Computed values

Compound; Symmetry; Case; Functional; Remark; Computed band gap [eV]; measured
MnTe; No. 136; -; PBEsol+SOC; not the ground state; 0.00; MnTe (NiAs type, P63/mmc): optical gap = 1.3 eV (approximate value)
Mg2SeTe; No. 156; -; PBE0+SOC; -; 3.02; -
Ga4C3; No. 166; (0001) biaxial strain, ε = +1.6%; HISS; -; 1.61; -
BaPdO3; P63mc; -; HSE06 hybrid DFT; -; 3.30; -
Ni2B; No. 140; (001) biaxial strain, ε = -2%; r2SCAN meta-GGA; -; 0.00; unstrained Ni2B (I4/mcm): band gap = 0 eV (metallic, no gap)
TaNbGe; No. 69; uniaxial [001] strain of +2%; OFR2; -; 0.00; -
Au2HgCl3I; P1; -; PBEsol+D3; -; 1.13; -
Ta3W; No. 10; -; HSE06 hybrid DFT; -; 0.00; -
Cd2SnSiAs4; No. 82; -; HSEsol+SOC; -; 0.66; -
TiNbCu3Al; No. 38; in the unit cell of TiNbRu3Al; HSE06 hybrid DFT; -; 0.00; -
NbCoGa2; No. 123; uniaxial [100] strain of -2%; HSE12s; -; 0.00; -
Mg3ZnS4; No. 65; -; HSEsol; -; 2.18; -